Simulation summary

formula; space group; case; functional; remark; result
MgYPt6; P4/mmm; Y_{Pt}[0] defect (next to 4 Mg and 8 Pt), 32-atom cell; DFT-r2SCAN; -; D(E) averaged from about 0.4 eV below to about 0.4 eV above E_F 0.589 states/eV per atom
Au2AgIn; I-4m2; (100)-oriented surface, 8.2 Å film; DFT-HSE06; doubtful: it includes the strain energy of another functional's geometry; surface energy γ 0.91 J/m2
SrSn5Te6; C2/m; Al_{Sn} defect (site 3 of 3), 1 in 15; DFT-HSE06; doubtful: the cells may differ in a second way, such as a distortion that only some of them made, so their differences needn't come from the stated change; calculated maximum gap around the Fermi energy 0.326 eV
In2GaAl5N8; Cm; V_{N}[0] defect (site 8 of 8), 32-atom cell, from the pure elements; r²SCAN+rVV10; -; energy of formation 4.98 eV
Ti2TaSn; P42/mmc; Ti_{Ta}[0] defect, 32-atom cell, from the pure elements; MACE-MPA-0 (machine-learned potential); -; energy of formation -0.44 eV
BaAs3; P21/c; (010)-oriented surface, 7.8 Å film; DFT-r2SCAN; -; "average nearest-neighbor distance ⟨d_NN⟩ 2.639 Å; film thickness (nucleus to nucleus) 7.544 Å; separation of the closest pair of atoms 2.379 Å"
TaW4Mo; P21/m; -; MACE-MPA-0 (machine-learned potential); -; bulk modulus 342 GPa
TiNb2Cu; P4mm; -; PET-MAD-S 1.6 (machine-learned potential); -; formation energy per atom 0.03 eV/atom
Ru2Al3; I4/mmm; Pb_{Ru} defect, 1 in 18; DFT-HSE06; doubtful: it includes the strain energy of another functional's geometry; substitution energy 3.89 eV
Ca3Ni6Cu2Al; C2/m; neutral Cu vacancy, 36-atom cell, from the pure elements; DFT-HSE06; doubtful: it includes the strain energy of another functional's geometry; energy of formation 0.97 eV
InGa4As4Sb; Imm2; -; BEEF-vdW; -; calculated energy gap between occupied and unoccupied states 0.055 eV
Ba2RhNi; R3m; -; r²SCAN+rVV10; -; formation energy per atom -0.15 eV/atom
InS (indium(II) sulfide); R-3m; isolated sheet, 1 layer; rVV10; -; m_h* (harmonic average over directions) 3.833 m0
Hf2Zr2Zn2In5; Pm; -; DFT-HSE06; -; "D(E) averaged from about 0.4 eV below to about 0.4 eV above E_F 0.294 states/eV per atom; E_mix (ref. Zr4Zn2In5 and Hf4Zn2In5, both P2/m) -0.259 meV atom⁻¹"
TiMo11; C2/m; -; DFT-HSE06; -; D(E) averaged from about 0.4 eV below to about 0.4 eV above E_F 0.430 states/eV per atom
Ta2PdS6; C2/m; -; PBEsol+DMFT; -; "largest screened d-shell local moment in the paramagnetic phase 0.020 μB; maximum short-time (τ = 0) d-shell moment 0.850 μB"
In6Ga2Te5SeS2; Cm; -; rev-vdW-DF2; -; "Se–neighbour distance averaged over the 3 closest atoms 2.579 Å; Te–neighbour distance averaged over the 3 closest atoms 2.806 Å"
CoCu7; P21/m; (010)-oriented surface, 6.2 Å film; MACE-MPA-0 (machine-learned potential); -; surface energy γ 1.56 J/m2
Ba2Ag; I4/mmm; (100)-oriented surface, 12.2 Å film; DFT-HSE06; doubtful: it includes the strain energy of another functional's geometry; surface energy γ 0.47 J/m2
Sc2MoGa5; I4mm; -; DFT-r2SCAN; -; "lattice parameter along the a axis 6.185 Å; unit cell dimension c 6.945 Å; mass density 6.682 g/cm³; average nearest-neighbor distance ⟨d_NN⟩ 2.643 Å; separation of the closest pair of atoms 2.585 Å"
Rb2PdF3Cl; Amm2; V_{Rb}[0] defect, 28-atom cell, from the pure elements; DFT-PBEsol; -; energy of formation 4.38 eV
Zr3CoAl3Sn2; P-62m; -; DFT-PBEsol; -; "elastic stiffness coefficient c13 76.30 GPa; elastic stiffness coefficient c33 200.4 GPa; elastic stiffness coefficient c44 89.22 GPa; largest local spin magnetic moment μ_spin 0.645 μB; ν (Hill average) 0.271; longitudinal sound speed in the polycrystalline material 5.483 km/s"
Mg2SnSiAs4; I-4; -; DFT (LDA); -; electron effective mass m* 0.08 m0
TiMo2NbC4; C2/m; -; PET-OMAD-S (machine-learned potential); -; "G_H 167.0 GPa; Hill-averaged Young's modulus 421.0 GPa; ν (Hill average) 0.260; longitudinal sound speed in the polycrystalline material 8.197 km/s; transverse sound velocity v_t of the polycrystalline aggregate 4.666 km/s; elastic Debye temperature θ_D 709.6 K"
SrPt2ZnGe; I-4m2; (100)-oriented surface, 10.8 Å film; r²SCAN+SOC; -; D(E) averaged from about 0.2 eV below to about 0.2 eV above E_F 0.447 states/eV per atom
Zr3Pd2Pt2As4; Fmm2; -; DFT-r2SCAN; -; formation energy per atom -0.88 eV/atom
Ca3RhIn3Ge2; P-62m; (10-10) surface, 12.7 Å film; DFT-r2SCAN; -; D(E) averaged from about 0.2 eV below to about 0.2 eV above E_F 0.616 states/eV per atom
YSc2Ga3N6; C2/m; V_{Ga}[0] defect (site 1 of 2), 36-atom cell; DSH; doubtful; total magnetization of the cell 3 μB
FrCrSe2; R-3m; (11-20) surface, 7.7 Å film; LAK; -; largest local spin magnetic moment μ_spin 3.305 μB
La2AsTe; P4/mmm; (110)-oriented surface, 15.6 Å film; r²SCAN+SOC; doubtful; D(E) averaged from about 0.2 eV below to about 0.2 eV above E_F 0.425 states/eV per atom
TaNb2VN4; P-6m2; (11-20)-oriented surface, 4.3 Å film; EV93; -; D(E) averaged from about 0.2 eV below to about 0.2 eV above E_F 0.784 states/eV per atom
LaTaSi3; P63/mmc; -; DFT-r2SCAN; -; formation energy per atom -0.64 eV/atom